Computed values

SevenNet-0+D3(BJ) (machine-learned potential) predicts that HgHfI6 (R-3) has an E_form of -0.98 eV atom⁻¹. BEEF-vdW predicts that hexagonal HgCdSSe (P63mc) has an E_form of -0.34 eV atom⁻¹. PET-MAD-S 1.6 (machine-learned potential) predicts that monoclinic Sn2HfGeN4 (Cm) has an E_form of -0.43 eV atom⁻¹. optB88-vdW gives tetragonal Y4SbS3 (I4/mmm) an E_form of -2.04 eV atom⁻¹. rSCAN gives tetragonal Pt5AgP (P4/mmm) (remark: doubtful: it includes the strain energy of another functional's geometry) an E_form of -0.22 eV atom⁻¹. optB88-vdW predicts that tetragonal ZrAg2In4 (P4/mmm) has an E_form of -0.11 eV atom⁻¹. SCAN predicts that orthorhombic TaZr3Ga2 (Fmm2) (remark: doubtful: it includes the strain energy of another functional's geometry) has an E_form of -0.48 eV atom⁻¹. DFT (r2SCAN) predicts that cubic LiHfIrSn (F-43m) has an E_form of -0.81 eV atom⁻¹. PET-OMAD-S+D3(BJ) (machine-learned potential) gives GeGaAsSe (P3m1) an E_form of -0.25 eV atom⁻¹. TPSS predicts that orthorhombic Rb3AuBr2 (Immm) (remark: doubtful: it includes the strain energy of another functional's geometry) has an E_form of -1.27 eV atom⁻¹. TM gives monoclinic La2HfZrO7 (Cm) an E_form of -3.45 eV atom⁻¹. DFT (r2SCAN) gives tetragonal Y4NbV3Si4 (I-42m) (remark: doubtful) an E_form of -0.66 eV atom⁻¹. RPA@r2SCAN gives orthorhombic WVCSi (Pmm2) an E_form of -0.04 eV atom⁻¹. MACE-MPA-0 (machine-learned potential) gives tetragonal NaMgAsO4 (I-4) an E_form of -2.07 eV atom⁻¹. DFT (PBEsol) predicts that tetragonal Ca4Cu4Sb3As (I4mm) has an E_form of -0.68 eV atom⁻¹. DFT (PBEsol) gives orthorhombic SrCa3Te3S (Amm2) an E_form of -1.77 eV atom⁻¹. vdW-DF3-opt1 predicts that Pd5ZnAs (P4/mmm) has an E_form of -0.38 eV atom⁻¹. PET-MAD-S 1.6 (machine-learned potential) gives Sc2SnSe4 (Fd-3m) an E_form of -1.46 eV atom⁻¹. AM05 gives tetragonal ScZr3Sn2 (P-4m2) an E_form of -0.50 eV atom⁻¹. DFT (PBEsol) gives Li2YSbTe2Se2 (P2/m) an E_form of -0.98 eV atom⁻¹. hybrid DFT (HSE06) gives cubic Sc3InO (Pm-3m) (remark: doubtful: it includes the strain energy of another functional's geometry) an E_form of -1.52 eV atom⁻¹. DFT-LDA predicts that orthorhombic CoIrGe2 (Pmn21) (remark: doubtful: it includes the strain energy of another functional's geometry) has an E_form of -0.24 eV atom⁻¹. GAM predicts that Al2PAs (P21/m) has an E_form of 0.33 eV atom⁻¹. DFT (r2SCAN) predicts that rhombohedral Cd4Zn3S6Se (R3m) has an E_form of -0.84 eV atom⁻¹. DFT (r2SCAN) predicts that tetragonal AuInSn (P42/mmc) has an E_form of -0.19 eV atom⁻¹. RPA@PBEsol gives L12 PtCo3 (remark: doubtful: it includes the strain energy of another functional's geometry) an E_form of -0.12 eV atom⁻¹. DFT (r2SCAN) predicts that tetragonal Ti3MoSi2 (P4/mmm) has an E_form of -0.47 eV atom⁻¹. DFT-LDA predicts that rhombohedral LaAlCO (R-3m) (remark: doubtful: it includes the strain energy of another functional's geometry) has an E_form of -1.59 eV atom⁻¹. LAK gives Sc2N (P-3m1) an E_form of -1.31 eV atom⁻¹. DFT (r2SCAN) predicts that tetragonal Rh2PtAl3 (P4/mmm) has an E_form of -1.09 eV atom⁻¹. RPA@r2SCAN predicts that TeS (P1) (remark: doubtful: it includes the strain energy of another functional's geometry) has an E_form of -0.01 eV atom⁻¹. DFT-LDA predicts that CdZn3Se3Te (Cm) (remark: doubtful: it includes the strain energy of another functional's geometry) has an E_form of -0.51 eV atom⁻¹.